Calculated properties

wurtzite ZnO (space group P63mc), K on Zn's site, charge -1; r2SCAN (remark: such values missed their lab check, which had only other elements); Zn 2p XPS binding energy shift from the pristine host (initial-state approximation, one atom 3.2 Å away from the defect center): -0.35 eV; average initial-state Zn 2p core-level shift (CLS, binding-energy scale) from pristine bulk for 7 atoms in the shell 3.3 Å from the defect center, lower in value of the shell's 2 environments: -0.45 eV; mean Zn 2p BE shift vs. defect-free bulk in the initial-state approximation (2 atoms 3.3 Å from the defect centre, higher-valued of 2 groups at this distance): -0.36 eV; Zn 2p XPS binding energy shift from the pristine host (initial-state approximation, one atom 5.0 Å away from the defect center): -0.48 eV
IGZO (InGaZnO4) (space group P2/m, #10), Li on the Zn site paired with Si on the Ga site (Li_Zn–Si_Ga), row-ordered Ga/Zn, charge state 0; r2SCAN (remark: such values missed their lab check, which had only other elements); Zn 2p XPS binding energy shift from the pristine host (initial-state approximation, one atom 2.8 Å away from the defect center): 0.14 eV; Ga 2p XPS binding energy shift from the pristine host (initial-state approximation, one atom 2.8 Å away from the defect center): 0.16 eV; Ga 2p XPS binding energy shift from the pristine host (initial-state approximation, one atom 3.6 Å away from the defect center): -0.19 eV; initial-state Ga 2p BE shift vs. pristine bulk (one atom at 4.3 Å from the defect center, lower-valued of 2 distinct environments there): -0.25 eV; Ga 2p BE(defective) − BE(pristine), initial state only, single atom, higher-valued of 2 kinds of site at 4.3 Å from the defect centre: 0.31 eV; Zn 2p XPS binding energy shift from the pristine host (initial-state approximation, one atom 4.4 Å away from the defect center): 0.19 eV